Calculated properties

At the r2SCAN meta-GGA level, a (110)-oriented surface of Co1 Cr1 Ti2 (space group Fm-3m) (film 6.3 angstroms in thickness) (remark: doubtful) shows a net magnetization of 0.62 μB per atom.